Computed values

compound & system & method & remark & result \\
\hline
amorphous multicomponent oxide with In, Ga and Zn cations in a mole ratio of 2:3:1 & O atom (bonded to 1 In and 2 Ga; to 2 In and 2 Ga without the defect; 3.11 Å from the defect) at an O vacancy (charge 0; the missing O was bonded to 2 In and 2 Ga; nearest metals Ga at 1.6 Å, In at 1.8 Å, In at 2.5 Å, Ga at 2.8 Å and Zn at 2.9 Å) & LAK on r²SCAN geometries & such values missed their lab check; a learned potential made the glass & ¹⁷O quadrupolar coupling constant C_Q 4.80 MHz \\
amorphous Ga-Zn oxide (Ga:Zn = 5:1) & O atom (neighbours Ga at 1.94 Å (which has 4 O), Ga at 1.97 Å (5 O), Ga at 2.07 Å (5 O); 2.23 Å from the defect) at an O vacancy holding one H (charge +1; as H on metal; the missing O was bonded to 3 Ga; nearest metals Ga at 1.8 Å, Ga at 1.8 Å, Ga at 2.0 Å, Zn at 2.9 Å and Ga at 3.0 Å) & r2SCAN meta-GGA & such values missed their lab check; a learned potential made the glass & ¹⁷O quadrupolar coupling constant C_Q 6.79 MHz; asymmetry parameter η of the electric field gradient tensor 0.21 \\
amorphous In-Zn-O with In:Zn = 5:1 & O atom (bonded to 2 In and 1 Zn at 2.07 to 2.10 Å), melt-quench model no. 3, without defects & LAK on r²SCAN geometries & such values missed their lab check; a learned potential made the glass & ¹⁷O quadrupolar coupling constant C_Q -3.91 MHz \\
amorphous In-Ga-O with In:Ga = 1:5 & O atom (bonded to 1 In and 2 Ga at 1.86 to 2.11 Å), melt-quench model no. 6, without defects & LAK on r²SCAN geometries & such values missed their lab check; a learned potential made the glass & ¹⁷O quadrupolar coupling constant C_Q 5.25 MHz \\
amorphous Ga-Zn-O with Ga:Zn = 1:1 & O atom (bonded to 2 Ga and 2 Zn; 3.15 Å from the defect) at interstitial H (charge -1; as H on metal; nearest metals Ga at 1.6 Å, Ga at 2.5 Å, Zn at 2.7 Å, Ga at 2.8 Å and Zn at 3.0 Å) & r2SCAN meta-GGA & such values missed their lab check; a learned potential made the glass; usually not the lowest form at this charge; includes a lasting rearrangement of the glass & ¹⁷O quadrupolar coupling constant C_Q -2.79 MHz; asymmetry parameter η of the electric field gradient tensor 0.69 \\
amorphous multicomponent oxide with In, Ga and Zn cations in a mole ratio of 1:4:1 & O atom (bonded to 1 In, 1 Ga and 1 Zn; to 1 In, 2 Ga and 1 Zn without the defect; 3.85 Å from the defect) at interstitial H (charge -1; as a hydroxyl; nearest metals Ga at 2.5 Å, In at 2.7 Å, In at 2.8 Å, In at 3.2 Å and Ga at 3.2 Å) & r2SCAN meta-GGA & such values missed their lab check; a learned potential made the glass; metals trap two of the electrons, and in HSE06 such forms are almost never as stable as charge +1; the sign means little, as η is near 1 & ¹⁷O quadrupolar coupling constant C_Q 4.81 MHz; asymmetry parameter η of the electric field gradient tensor 0.96 \\
amorphous multicomponent oxide with In, Ga and Zn cations in a mole ratio of 3:2:1 & O atom (bonded to 3 In at 2.05 to 2.12 Å), melt-quench model no. 4, without defects & LAK on r²SCAN geometries & such values missed their lab check; a learned potential made the glass & ¹⁷O quadrupolar coupling constant C_Q 4.98 MHz \\
amorphous In-Zn-O with In:Zn = 1:2 & O atom (bonded to 1 In and 3 Zn at 1.90 to 2.35 Å), melt-quench model no. 5, without defects & r²SCAN with semicore states & such values missed their lab check; a learned potential made the glass & ¹⁷O quadrupolar coupling constant C_Q -1.25 MHz \\
amorphous multicomponent oxide with In, Ga and Zn cations in a mole ratio of 1:3:6 & O atom (bonded to 1 In, 1 Ga and 1 Zn; 2.94 Å from the defect) at interstitial H (charge -1; as H on metal; nearest metals Zn at 1.7 Å, Zn at 1.7 Å, Zn at 3.1 Å, Zn at 3.1 Å and Zn at 3.3 Å) & LAK on r²SCAN geometries & such values missed their lab check; a learned potential made the glass; usually not the lowest form at this charge & ¹⁷O quadrupolar coupling constant C_Q 3.28 MHz \\
amorphous Ga-Zn-O with Ga:Zn = 1:2 & O atom (bonded to 3 Ga; 3.48 Å from the defect) at interstitial H (charge -1; as a hydroxyl; nearest metals Zn at 2.4 Å, Zn at 2.4 Å, Zn at 2.4 Å, Zn at 2.7 Å and Ga at 2.9 Å) & r2SCAN meta-GGA & such values missed their lab check; a learned potential made the glass; it may ionize in a larger cell; metals trap two of the electrons, and in HSE06 such forms are almost never as stable as charge +1; includes a lasting rearrangement of the glass & ¹⁷O quadrupolar coupling constant C_Q 4.82 MHz; asymmetry parameter η of the electric field gradient tensor 0.68 \\
amorphous In-Zn oxide (In:Zn = 2:1) & O atom (bonded to 2 In and 2 Zn; 3.12 Å from the defect) at an O vacancy (charge +2; the missing O was bonded to 3 In; nearest metals In at 2.3 Å, In at 2.7 Å, In at 2.8 Å, Zn at 2.9 Å and Zn at 3.0 Å) & LAK on r²SCAN geometries & such values missed their lab check; a learned potential made the glass; includes a lasting rearrangement of the glass & ¹⁷O quadrupolar coupling constant C_Q -1.51 MHz \\
amorphous multicomponent oxide with In, Ga and Zn cations in a mole ratio of 10:1:1 & O atom (bonded to 1 In and 2 Ga at 1.82 to 2.10 Å), melt-quench model no. 6, without defects & r²SCAN with semicore states & such values missed their lab check; a learned potential made the glass & ¹⁷O quadrupolar coupling constant C_Q 6.54 MHz \\
amorphous Ga-Zn-O with Ga:Zn = 1:5 & O atom (bonded to 1 Ga and 3 Zn; 3.66 Å from the defect) at interstitial H (charge -1; as a hydroxyl; nearest metals Zn at 2.5 Å, Zn at 2.6 Å, Zn at 2.7 Å, Zn at 2.8 Å and Zn at 2.9 Å) & r2SCAN meta-GGA & such values missed their lab check; a learned potential made the glass; metals trap two of the electrons, and in HSE06 such forms are almost never as stable as charge +1; includes a lasting rearrangement of the glass; the sign means little, as η is near 1 & ¹⁷O quadrupolar coupling constant C_Q 3.27 MHz; asymmetry parameter η of the electric field gradient tensor 0.95 \\
amorphous multicomponent oxide with In, Ga and Zn cations in a mole ratio of 4:1:1 & O atom (bonded to 4 In; 2.83 Å from the defect) at an O vacancy (charge 0; the missing O was bonded to 3 In and 1 Zn; nearest metals In at 1.9 Å, In at 2.2 Å, Zn at 2.5 Å, In at 2.6 Å and Ga at 3.2 Å) & r2SCAN meta-GGA & such values missed their lab check; a learned potential made the glass & ¹⁷O quadrupolar coupling constant C_Q 2.78 MHz; asymmetry parameter η of the electric field gradient tensor 0.88 \\
amorphous In-Ga oxide (In:Ga = 3:1) & O atom (bonded to 2 In and 1 Ga; 3.16 Å from the defect) at interstitial H (charge -1; as H on metal; nearest metals In at 1.8 Å, In at 2.1 Å, In at 2.3 Å, In at 2.8 Å and In at 3.5 Å) & r2SCAN meta-GGA & such values missed their lab check; a learned potential made the glass; usually not the lowest form at this charge & ¹⁷O quadrupolar coupling constant C_Q 5.76 MHz; asymmetry parameter η of the electric field gradient tensor 0.61 \\
amorphous-phase InGaZnO4 & O atom (bonded to 2 In and 2 Zn; 3.47 Å from the defect) at an O vacancy with one H 2.7 Å away (charge -1; as H on metal; the missing O was bonded to 1 In and 3 Zn; the metals nearest to the vacant site are In at 1.4 Å, Zn at 2.2 Å, Zn at 2.4 Å, Zn at 3.0 Å and In at 3.2 Å) & r2SCAN meta-GGA & such values missed their lab check; a learned potential made the glass; metals trap two of the electrons, and in HSE06 such forms are almost never as stable as charge +1; includes a lasting rearrangement of the glass & ¹⁷O quadrupolar coupling constant C_Q 3.64 MHz; asymmetry parameter η of the electric field gradient tensor 0.71 \\
amorphous-phase Ga2O3 & O atom (bonded to 3 Ga; 3.54 Å from the defect) at interstitial H (charge -1; as a hydroxyl; nearest metals Ga at 2.4 Å, Ga at 2.6 Å, Ga at 3.0 Å, Ga at 3.4 Å and Ga at 3.4 Å) & r2SCAN meta-GGA & such values missed their lab check; a learned potential made the glass; metals trap two of the electrons; includes a lasting rearrangement of the glass & ¹⁷O quadrupolar coupling constant C_Q 5.71 MHz; asymmetry parameter η of the electric field gradient tensor 0.37 \\
amorphous In-Ga-O with In:Ga = 1:2 & O atom (bonded to 1 In and 2 Ga; 3.22 Å from the defect) at an O vacancy (charge 0; the missing O was bonded to 1 In and 2 Ga; nearest metals Ga at 1.7 Å, In at 1.8 Å, Ga at 2.4 Å, Ga at 3.4 Å and Ga at 3.4 Å) & HSE06 on r²SCAN geometries & such values missed their lab check; a learned potential made the glass; it may ionize in a larger cell & ¹⁷O quadrupolar coupling constant C_Q 4.98 MHz \\
amorphous multicomponent oxide with In, Ga and Zn cations in a mole ratio of 1:2:1 & O atom (bonded to 3 In; 3.56 Å from the defect) at an O vacancy (charge +2; the missing O was bonded to 1 In, 1 Ga and 2 Zn; nearest metals Ga at 2.5 Å, In at 2.6 Å, Zn at 2.6 Å, Zn at 3.4 Å and Ga at 3.5 Å) & HSE06 on r²SCAN geometries & such values missed their lab check; a learned potential made the glass & ¹⁷O quadrupolar coupling constant C_Q 3.94 MHz \\
amorphous In-Ga-O with In:Ga = 1:1 & O atom (bonded to 3 In and 1 Ga; 3.54 Å from the defect) at an O vacancy holding one H (charge -1; as H on metal; the missing O was bonded to 3 In and 1 Ga; nearest metals Ga at 1.5 Å, In at 2.4 Å, In at 2.4 Å, In at 2.5 Å and Ga at 3.6 Å) & r2SCAN meta-GGA & such values missed their lab check; a learned potential made the glass; it may ionize in a larger cell; metals trap two of the electrons, and in HSE06 such forms are almost never as stable as charge +1 & ¹⁷O quadrupolar coupling constant C_Q -1.84 MHz; asymmetry parameter η of the electric field gradient tensor 0.67 \\
amorphous multicomponent oxide with In, Ga and Zn cations in a mole ratio of 2:1:3 & O atom (neighbours Zn at 1.94 Å (which has 3 O), Zn at 1.97 Å (3 O), Zn at 2.01 Å (4 O), Zn at 2.06 Å (4 O); 3.24 Å from the defect) at an O vacancy (charge 0; the missing O was bonded to 2 In and 2 Zn; nearest metals In at 1.3 Å, Zn at 2.1 Å, In at 2.4 Å, Zn at 3.1 Å and Zn at 3.1 Å) & HSE06 on r²SCAN geometries & such values missed their lab check; a learned potential made the glass & ¹⁷O quadrupolar coupling constant C_Q -3.07 MHz; asymmetry parameter η of the electric field gradient tensor 0.34 \\
amorphous In-Ga-Zn oxide (In:Ga:Zn = 1:3:2) & O atom (bonded to 2 Ga and 2 Zn; 3.01 Å from the defect) at an O vacancy holding one H (charge -1; as H on metal; the missing O was bonded to 2 Ga and 1 Zn; nearest metals Ga at 1.5 Å, Ga at 1.6 Å, Zn at 2.0 Å, Ga at 3.5 Å and Zn at 3.5 Å) & r2SCAN meta-GGA & such values missed their lab check; a learned potential made the glass; metals trap two of the electrons, and in HSE06 such forms are almost never as stable as charge +1 & ¹⁷O quadrupolar coupling constant C_Q -2.27 MHz; asymmetry parameter η of the electric field gradient tensor 0.66 \\
amorphous multicomponent oxide with In, Ga and Zn cations in a mole ratio of 2:1:2 & O atom (bonded to 1 Ga and 2 Zn at 1.84 to 1.99 Å), melt-quench model no. 6, without defects & r²SCAN with semicore states & such values missed their lab check; a learned potential made the glass & ¹⁷O quadrupolar coupling constant C_Q 3.74 MHz \\
amorphous multicomponent oxide with In, Ga and Zn cations in a mole ratio of 3:1:1 & O atom (bonded to 2 In and 1 Zn at 1.84 to 2.04 Å), melt-quench model no. 8, without defects & r²SCAN with semicore states & such values missed their lab check; a learned potential made the glass & ¹⁷O quadrupolar coupling constant C_Q 5.41 MHz \\
amorphous In-Zn-O with In:Zn = 1:1 & O atom (bonded to 4 In; 3.91 Å from the defect) at an O vacancy (charge +2; the missing O was bonded to 2 In and 2 Zn; nearest metals In at 2.1 Å, In at 2.2 Å, Zn at 2.4 Å, Zn at 2.7 Å and Zn at 3.3 Å) & r2SCAN meta-GGA & such values missed their lab check; a learned potential made the glass; the sign means little, as η is near 1 & ¹⁷O quadrupolar coupling constant C_Q 1.83 MHz; asymmetry parameter η of the electric field gradient tensor 0.99 \\
amorphous Ga-Zn-O with Ga:Zn = 2:1 & O atom (bonded to 3 Ga; 2.46 Å from the defect) at interstitial H (charge -1; as a hydroxyl; nearest metals Ga at 2.4 Å, Ga at 2.6 Å, Ga at 2.8 Å, Ga at 2.9 Å and Ga at 3.1 Å) & HSE06 on r²SCAN geometries & such values missed their lab check; a learned potential made the glass; metals trap two of the electrons & ¹⁷O quadrupolar coupling constant C_Q 4.33 MHz \\
amorphous multicomponent oxide with In, Ga and Zn cations in a mole ratio of 1:1:2 & O atom (bonded to 2 In and 2 Zn at 1.91 to 2.24 Å), melt-quench model no. 7, without defects & r²SCAN with semicore states & such values missed their lab check; a learned potential made the glass & ¹⁷O quadrupolar coupling constant C_Q -1.92 MHz \\
amorphous multicomponent oxide with In, Ga and Zn cations in a mole ratio of 5:1:6 & O atom (bonded to 1 In, 1 Ga and 1 Zn; 3.77 Å from the defect) at an O vacancy (charge 0; the missing O was bonded to 2 In and 2 Zn; nearest metals In at 1.8 Å, In at 1.9 Å, Zn at 2.0 Å, Zn at 2.6 Å and Ga at 3.7 Å) & r2SCAN meta-GGA & such values missed their lab check; a learned potential made the glass & ¹⁷O quadrupolar coupling constant C_Q 3.79 MHz; asymmetry parameter η of the electric field gradient tensor 0.60 \\
amorphous In-Zn-O with In:Zn = 1:3 & O atom (bonded to 2 In and 2 Zn at 1.92 to 2.10 Å), melt-quench model no. 5, without defects & LAK on r²SCAN geometries & such values missed their lab check; a learned potential made the glass & ¹⁷O quadrupolar coupling constant C_Q 1.98 MHz \\
amorphous In-Ga-O with In:Ga = 2:1 & O atom (bonded to 2 In and 1 Ga; 3.89 Å from the defect) at interstitial H (charge -1; as H on metal; nearest metals Ga at 1.7 Å, In at 2.2 Å, In at 2.8 Å, Ga at 2.9 Å and Ga at 3.1 Å) & LAK on r²SCAN geometries & such values missed their lab check; a learned potential made the glass; the structure isn't a minimum in HSE06; usually not the lowest form at this charge & ¹⁷O quadrupolar coupling constant C_Q 5.26 MHz \\
amorphous In2O3 & O atom (bonded to 3 In; 3.32 Å from the defect) at an O vacancy with one H 3.3 Å away (charge -1; as H on metal; the missing O was bonded to 3 In; the metals nearest to the vacant site are In at 1.4 Å, In at 1.9 Å, In at 2.3 Å, In at 3.1 Å and In at 3.8 Å) & r2SCAN meta-GGA & such values missed their lab check; a learned potential made the glass; metals trap two of the electrons, and in HSE06 such forms are almost never as stable as charge +1 & ¹⁷O quadrupolar coupling constant C_Q 4.24 MHz; asymmetry parameter η of the electric field gradient tensor 0.72 \\